First-principles data

With r2SCAN+rVV10, we obtain for C₁₁H₁₃ClN₂O₅S [#2] an electrons per atom (filled shells, C 2p) of 2.8, a band centre from the valence band top (filled shells, C 2p) of -4.96 eV, an electrons per atom (filled shells, H 1s) of 0.7, a band centre from the valence band top (filled shells, H 1s) of -5.30 eV, an electrons per atom (filled shells, O 2p) of 4.5 and a band centre from the valence band top (filled shells, O 2p) of -3.50 eV.
With r2SCAN meta-GGA, we obtain for Ga₃V₄Zr₂C₃ [#15] an electrons per atom (filled shells, Ga 4p) of 2.4, a band centre from the Fermi level (filled shells, Ga 4p) of -3.64 eV, an electrons per atom (filled shells, C 2p) of 3.3 and a band centre from the Fermi level (filled shells, C 2p) of -4.27 eV.
Calculations on Ga₃Pt₄MgBa₂ [#115] with r2SCAN meta-GGA yield an electrons per atom (filled shells, Ba 5p) of 5.9, a band centre from the Fermi level (filled shells, Ba 5p) of -13.40 eV, an electrons per atom (filled shells, Pt 5d) of 9.2, a band centre from the Fermi level (filled shells, Pt 5d) of -3.29 eV, an electrons per atom (filled shells, Ga 4s) of 1.4 and a band centre from the Fermi level (filled shells, Ga 4s) of -6.54 eV.
Calculations on Cs₂NaCmBr₆ [#225] with r2SCAN+rVV10 yield an electrons per atom (filled shells, Cs 5p) of 6.0, a band centre from the valence band top (filled shells, Cs 5p) of -6.76 eV, an electrons per atom (filled shells, Cm 6d) of 1.8, an electrons per atom (filled shells, Cm 5f) of 7.1, a band centre from the valence band top (filled shells, Cm 5f) of -1.58 eV and an electrons per atom (filled shells, Br 4p) of 5.5.
With r2SCAN+rVV10, we obtain for USr₂Rb₃Se₆ [#12] an electrons per atom (filled shells, Rb 4p) of 6.0, a band centre from the valence band top (filled shells, Rb 4p) of -10.35 eV, an electrons per atom (filled shells, U 6d) of 2.6, an electrons per atom (filled shells, U 5f) of 2.8, a band centre from the valence band top (filled shells, U 5f) of -0.53 eV and an electrons per atom (filled shells, Se 4p) of 5.0.
With r2SCAN meta-GGA, we obtain for SnAl₃Pt₄Y₂ [#115] an electrons per atom (filled shells, Y 4d) of 1.9, a band centre from the Fermi level (filled shells, Y 4d) of -2.66 eV, an electrons per atom (filled shells, Pt 5d) of 9.0, a band centre from the Fermi level (filled shells, Pt 5d) of -4.01 eV, an electrons per atom (filled shells, Al 3p) of 2.3 and a band centre from the Fermi level (filled shells, Al 3p) of -3.59 eV.
With r2SCAN meta-GGA, we obtain for Zn₃PtY₄ [#123] an electrons per atom (filled shells, Y 4d) of 2.4, a band centre from the Fermi level (filled shells, Y 4d) of -2.03 eV, an electrons per atom (filled shells, Pt 5d) of 9.0, a band centre from the Fermi level (filled shells, Pt 5d) of -3.47 eV, an electrons per atom (filled shells, Zn 3d) of 9.9 and a band centre from the Fermi level (filled shells, Zn 3d) of -7.23 eV.
Calculations on TaTlTeO₆ [#149] with r2SCAN meta-GGA yield an electrons per atom (filled shells, Tl 6s) of 1.9, a band centre from the valence band top (filled shells, Tl 6s) of -2.27 eV, an electrons per atom (filled shells, Tl 6p) of 0.4, a band centre from the valence band top (filled shells, Tl 6p) of -3.13 eV, an electrons per atom (filled shells, Ta 5d) of 2.3 and a band centre from the valence band top (filled shells, Ta 5d) of -4.34 eV.